{"compound": "Mo2P3F3", "space_group": "Cmmm, #65", "method": "PET-MAD-S 1.6 (machine-learned potential)", "lowest Γ-point phonon frequency excluding acoustic modes (imaginary reported as negative) [cm⁻¹]": -165.5}
{"compound": "BaNi2AsSb", "space_group": "I4mm", "method": "GGA-PBE", "lowest Γ-point phonon frequency excluding acoustic modes (imaginary reported as negative) [cm⁻¹]": 41.59}